| Formula | System | Functional | Remark | ⁷¹Ga quadrupole coupling constant (C_Q) [MHz] | Quadrupolar asymmetry |
|---|---|---|---|---|---|
| amorphous Ga-Zn oxide (Ga:Zn = 5:1) | Ga atom (bonded to 3 O and 1 H; to 4 O without the defect; 1.74 Å from the defect) at an O vacancy holding one H (charge +1; as H on metal; the missing O was bonded to 2 Ga and 1 Zn; nearest metals Ga at 2.0 Å, Ga at 2.0 Å, Zn at 2.6 Å, Ga at 3.1 Å and Ga at 3.3 Å) | r2SCAN | such values missed their lab check; a learned potential made the glass | 26.3 | 0.55 |